First-principles data

When polar orthorhombic (Pca21) HfO2 with Sn on 6.25% of the cation sites ((111) film at -2% biaxial strain, one quasi-random Hf30Sn2O64 cell) is calculated with r2SCAN+rVV10, the average Bader charge per Sn atom is 2.62 e, the average Bader charge per Hf atom is 2.73 e and the average Bader charge per O atom is -1.36 e.
We ran r2SCAN+rVV10 on Sn-doped m-ZrO2 (P21/c), 37.5 cat% Sn (fully relaxed Zr20Sn12O64 supercell, one special quasi-random structure) (remark: the monoclinic phase is strongly distorted) and found that its average Bader charge per Sn atom is 2.60 e, its average Bader charge per Zr atom is 2.69 e and its average Bader charge per O atom is -1.33 e.
When monoclinic (P21/c) Hf0.5Zr0.5O2 with Sn on 6.25% of the cation sites (clamped to the polar phase's (001) plane at -2% biaxial strain, in its own lowest orientation, one quasi-random Hf15Zr15Sn2O64 cell) is calculated with r2SCAN+rVV10, the average Bader charge per Sn atom is 2.62 e, the average Bader charge per Hf atom is 2.71 e, the average Bader charge per Zr atom is 2.68 e and the average Bader charge per O atom is -1.35 e.
We ran r2SCAN+rVV10 on baddeleyite-type (P21/c) ZrO2 with Sn substituting 3.12% of the cations and uncompensated vacancies on 3.12% of the O sites (fully relaxed Zr31SnO62 supercell, one special quasi-random structure) and found that its average Bader charge per Sn atom is 0.45 e, its average Bader charge per Zr atom is 2.67 e and its average Bader charge per O atom is -1.34 e.